Calculated properties

tetragonal Mg4VO5 (space group No. 87)
functional: r²SCAN+U
density: 3.99 g/cm³
energy above competing phases: 12 meV/atom

monoclinic Cu2HgGeTe2Se2(001) surface (space group No. 5)
functional: r²SCAN+rVV10
surface energy: 0.5 J/m2

monoclinic Sr2MgTeO6 (space group No. 12)
functional: G0W0@r²SCAN (with r²SCAN's spin-orbit coupling added)
calculated least direct gap by G0W0 with spin-orbit coupling: 5.61 eV
calculated excess of the least direct gap over the band gap by G0W0 with spin-orbit coupling: 0.00 eV

cubic RbMgBO3 (space group No. 198)
functional: hybrid DFT (HSE06)
calculated band gap: 6.2 eV

orthorhombic Ba5Ti4MoO15 (space group No. 65)
functional: r²SCAN+U
formation energy: -3.3 eV/atom

tetragonal Mn2FeB2 (space group No. 127)
functional: r²SCAN, harmonic
lowest optical phonon at Γ (negative if imaginary) by r2SCAN: 217 cm⁻¹
highest phonon at Γ without the LO shift by r2SCAN: 704 cm⁻¹
lowest phonon among the waves that double the cell (negative if imaginary) by r2SCAN: 143 cm⁻¹
most imaginary phonon (negative, or 0 if there is none) by r2SCAN: 0 cm⁻¹
top of the phonon spectrum by r2SCAN: 704 cm⁻¹
mean phonon frequency by r2SCAN: 368 cm⁻¹

orthorhombic DyFe4Si2 (space group No. 58), treated as non-magnetic
functional: DFT (r2SCAN)
formation energy: -0.1 eV/atom

rhombohedral BaNi3V2O8(OH)2 (space group No. 166)
functional: r²SCAN+U
largest atomic moment: 1.67 μB
magnetisation: 0.00 T
lead of parallel spins over the best other order: -1 meV per magnetic atom

monoclinic V7W2Mo2(20-1) surface (space group No. 12)
functional: DFT (r2SCAN)
surface energy: 2.9 J/m2

Ni7(PO4)6 (space group P-1)
functional: r²SCAN+U
remark: the magnetic order is undecided
net magnetic moment: 0.3 μB/atom

beta-lithium aluminate
functional: DFT (r2SCAN)
formation energy: -3.0 eV/atom
experiment: LiAlO2 (γ, P41212): formation enthalpy = -3.0799 eV/atom (298.15 K, solution calorimetry)

hexagonal Mg2Mn3O8 (space group No. 186)
functional: r²SCAN+U
formation energy: -2.2 eV/atom

monoclinic ZnSnAsP (space group No. 9)
functional: r²SCAN+rVV10
formation energy: -0.3 eV/atom

monoclinic NpTi2O6 (space group No. 12)
functional: r²SCAN+U
bulk modulus: 164 GPa

triclinic Ni9O10(10-3) surface (space group No. 2)
functional: DFT (r2SCAN)
surface energy: 1.0 J/m2

rhombohedral Ge3Te4 (space group No. 166)
functional: optB86b-vdW
net magnetic moment: 0.0 μB/atom